DFT results

Compound	Space group	Theory	Bulk modulus [GPa]
ScInN2	Cm	MACE-MPA-0 (machine-learned potential)	111